HSE06 gives Ge2SnSiO8 [Pmmm] (uniaxially strained by +2% along [001]) a calculated electronic band gap of 3.39 eV.